{"compound": "BiSb", "space_group": "R3m", "method": "DFT-PBEsol", "B0 [GPa]": 42}